DFT results

body-centered cubic metallic silver | r²SCAN | density of states at the Fermi energy: 0.27 per eV per atom
LaY2MgCo in P4/mmm | r²SCAN | density of states at the Fermi energy: 1.30 per eV per atom